Simulation summary

Compound; Symmetry; System; Theory; Remark; Result
monoclinic Ni8 Sc3 Sn1; Cm, No. 8; -; vdW-DF-C09; -; near-Fermi-level density of states (DOS, window half-width ≈ 0.4 eV) 0.878 states/eV per atom
orthorhombic K1 O4 Pt2 Rb1(010) surface; Amm2, No. 38; 11.8 Å thick; LDA; -; near-Fermi-level density of states (DOS, window half-width ≈ 0.2 eV) 0.540 states/eV per atom
monoclinic Cr5 Mn1; C2/m, No. 12; -; HISS; -; computed band gap 0.00 eV
MnAl6; Cmcm; In substituting for Al (site 1 of 3), 1 in 24; r²SCAN; -; substitution energy E_sub 0.98 eV
orthorhombic C2 Nb1 Si1; Pmn2₁, No. 31; -; rev-vdW-DF2; -; near-Fermi-level density of states (DOS, window half-width ≈ 0.2 eV) 0.480 states/eV per atom
4H-Ge; -; point defect Ru_Ge (site 2 of 2), on 1 of 32 sublattice sites; vdW-DF3-opt1; doubtful: it includes the strain energy of another functional's geometry; substitution energy E_sub 1.43 eV
tetragonal Nb1 Si6 W2(110) surface; I4/mmm, No. 139; 6.8 Å thick; GGA-PBEsol; -; surface energy 2.45 J/m^2
Ti3Ir2Si3; Cmcm; neutral Ti vacancy (10-fold site), 48-atom cell; HSE; -; near-Fermi-level density of states (DOS, window half-width ≈ 0.4 eV) 0.448 states/eV per atom